DFT results

compound; case; functional; remark; result
Ni(CH2CHCH2)2* → Ni(CH2CHCH2)(CH2CHCH)* + H* on Al/Ni-terminated NiAl(110) with 10.7 H/nm² preadsorbed; A = 0.94 nm²; optB88-vdW//rev-vdW-DF2; "the same calculation in rev-vdW-DF2 missed its lab check on clean surfaces' barriers; the layer rearranges into a higher form than its reference, and a lower one may exist"; "forward activation barrier from the adsorbed reactant 1.41 eV; transition-state level on the energy profile, with the gas-phase reactant as zero 0.49 eV; ETS(covered) − ETS(clean), both relative to the gas phase 0.71 eV"
dissociation of adsorbed (CH3)3CNH2 into adsorbed CH3C(CH2)(CH3)NH2 and H on CH3-precovered Ru(0001) (5.9 CH3 per nm²); A = 1.02 nm²; rev-vdW-DF2; this method missed its lab check on clean surfaces' barriers; "forward activation barrier from the adsorbed reactant 0.71 eV; ETS(covered) − ETS(clean), both relative to the gas phase 0.89 eV"
dissociation of adsorbed CH3CH2I into adsorbed C2H5 and I on Br-precovered Mo(110) (5.3 Br atoms per nm²); A = 1.12 nm²; rev-vdW-DF2; "this method missed its lab check on clean surfaces' barriers; the layer rearranges into a higher form than its reference, and a lower one may exist"; "forward activation barrier from the adsorbed reactant 0.45 eV; reverse Ea relative to isolated adsorbed products 1.71 eV; ETS(covered) − ETS(clean), both relative to the gas phase 0.71 eV"
forward step Al(Me-amd)* → Al* + Me-amd* over Al/Ru-terminated RuAl(110); Me-amd: N,N'-dimethylacetamidinate; r²SCAN+rVV10//rev-vdW-DF2; "the same calculation in rev-vdW-DF2 missed its lab check; DFT didn't follow the whole path; the slab's lower magnetic state isn't used"; forward activation barrier from the adsorbed reactant 0.77 eV
elementary step Ir(CH2CHCH2)3* → Ir(CH2CHCH2)2* + CH2CHCH2* on Ir(211) at an O precoverage of 7.7 nm⁻²; A = 1.82 nm²; RPBE//rev-vdW-DF2; -; "forward activation barrier from the adsorbed reactant 2.36 eV; transition-state level on the energy profile, with the gas-phase reactant as zero 2.26 eV"
CH3OH(a) → CH3(a) + OH(a) on Rh(111) precovered with 3.0 × 10¹⁴ CH2CHCH2/cm²; A = 1.01 nm²; rev-vdW-DF2; "this method missed its lab check on clean surfaces' barriers; a lower path, on which other bonds change too, may exist"; "forward activation barrier from the adsorbed reactant 1.95 eV; reverse Ea relative to isolated adsorbed products 2.11 eV; transition-state level on the energy profile, with the gas-phase reactant as zero 1.47 eV"
surface reaction CoH(PF3)_ads → Co(PF3)_ads + H_ads on CoSi2(110), Co/Si termination; -; r²SCAN+rVV10//rev-vdW-DF2; the same calculation in rev-vdW-DF2 missed its lab check; forward activation barrier from the adsorbed reactant 0.03 eV
the reaction CH3N(CH3)CHC(CH2)O* → CH3N(CH2)CHC(CH2)O* + H* on Ni/Si-terminated NiSi(010) (axes b < a < c); -; optB88-vdW//rev-vdW-DF2; the same calculation in rev-vdW-DF2 missed its lab check; forward activation barrier from the adsorbed reactant 1.23 eV
reaction cyclo[CH(SiH2)CHCHCHCH]* → cyclo[CH(SiH)CHCHCHCH]* + H* on Mo/Si-terminated tetragonal MoSi2(110); -; r²SCAN+rVV10//rev-vdW-DF2; the same calculation in rev-vdW-DF2 missed its lab check; forward activation barrier from the adsorbed reactant 0.30 eV